Calculated properties

formula & symmetry & system & experiment & theory & remark & result \\
\hline
ZrSr2O4 & Pbca & - & - & PBE0 & - & bandgap calculated with the PBE0 hybrid functional 5.98 eV \\
Bi8Sn2CuIr4Co5Zr10 & P2 & - & - & DFT-r2SCAN & - & magnetic moment 0.00 μB/atom \\
ordered Mg0.2Zn0.8S & P3m1 & (10-11) surface plane & - & DFT-r2SCAN & may be polar & E_surf 0.63 J m⁻² \\
HfZrI2Br2 & Pmma & temperature: 300 & - & Boltzmann equation in PET-MAD, on a structure that the potential relaxed and DFT didn't & - & relative coherence contribution to the lattice thermal conductivity at 300 K (BTE, machine-learned potential) 0.32 %; proportion of heat-carrying phonon scattering due to 4-phonon interactions at 300 K (Peierls-Boltzmann equation, machine-learning force field) 5.0 %; phonon mean free path at 50% cumulative lattice thermal conductivity at 300 K (BTE, machine-learning potential) 75.3 nm; MLIP lattice thermal conductivity in the a direction at 300 K from the phonon BTE 0.49 W m-1 K-1; lattice thermal conductivity along the b axis at 300 K from the Boltzmann transport equation with a machine-learning potential 13.44 W m-1 K-1; κph ∥ c (300 K, BTE, ML potential) 11.22 W m-1 K-1 \\
Ti2O3 & Immm & temperature: 300 & Ti2O3 (corundum type, R-3c): thermal conductivity = 4.4 W/(m K) (298 K, lattice part) & Boltzmann equation in the hybrid HSE06 & without scattering by spins & κl,avg (HSE06, T = 300 K) 21.6 W m-1 K-1; smallest eigenvalue of κ_lat (HSE06, phonon BTE, T = 300 K) 15.29 W m-1 K-1; κL anisotropy (max/min) at 300 K from the HSE06 phonon BTE 1.74 \\
HgBiBa2O6 & Fm-3m & - & - & r²SCAN, from the Fermi surface & - & average plasma frequency 3.39 eV \\
SnRu4Zr2Ge & P4/mmm & temperature: 300 & - & Boltzmann equation in r²SCAN+rVV10 & without scattering by electrons & direction-averaged lattice thermal conductivity κL at 300 K from dispersion-corrected r2SCAN 17.2 W m-1 K-1; smallest eigenvalue of the κL tensor at 300 K (r2SCAN-BTE) 16.93 W m-1 K-1; lattice thermal conductivity anisotropy ratio κ_max/κ_min at 300 K (BTE, r2SCAN) 1.02 \\
ZnNiHoSi2 & P4/nmm & - & - & DFT-r2SCAN & - & D_calc 7.28 g/cm3; DOS(EF) 0.34 per eV per atom \\
GaTlTeS & Fmmm & - & - & DFT-r2SCAN & - & mean atomic volume 28.5 Å^3/atom \\
In3As2P & Imm2 & - & - & r²SCAN+rVV10 & - & magnetic moment 0.00 μB/atom \\
HfTi3TaN5 & Imm2 & - & - & DFT-r2SCAN & - & bulk modulus 296 GPa \\
LiVO3 & C2/c & (001) surface & - & DFT-r2SCAN & perhaps lowered by a distortion & E_surf 0.60 J m⁻² \\
VO2F & Cc & (100) surface & - & DFT-r2SCAN & - & E_surf 0.36 J m⁻² \\
pyrochlore Ti2La2O7 & - & (110) surface plane & - & DFT-r2SCAN & - & E_surf 1.38 J m⁻² \\
ThCu5Sn & Pnma & (110) surface & - & r²SCAN+rVV10 & - & electron work function 3.93 eV \\
Rb6Ni5O11 & P-1 & - & - & r²SCAN+U & the magnetic order is undecided & magnetic moment 0.18 μB/atom \\